crystal & space group & case & method & distance from Zn to its farthest first-shell neighbor [Å] & mean transverse strain ε_trans [%] \\
\hline
Cd2ZnTe3 & Cm & +0.5% uniaxial strain along [001] & PBE & 2.744 & -0.155 \\